Cu₂Sn [P4/nmm]
functional: r2SCAN
phonon-limited resistivity at 300 K: 6 μΩ cm

ScAlGa [Cmcm]
functional: r2SCAN
phonon-limited resistivity at 300 K: 23 μΩ cm

Ta5Mo [Cmmm]
functional: r2SCAN
phonon-limited resistivity at 300 K: 19 μΩ cm

ZrAlB₄ [Pmmm], superlattice period 1 + 1
functional: PBEsol
phonon-limited resistivity at 300 K: 9 μΩ cm